NbPtS8Sn2 in P2/m, sheet, 1 monolayer by HSE06+D3(BJ) -> theoretical bandgap 0.00 eV
Ga3Mg2Ni, (010) film, slab thickness of about 8 Å, indexed in the ordered cell, Mg atoms nearest the surface replaced with Cd by PBEsol -> theoretical bandgap 0.00 eV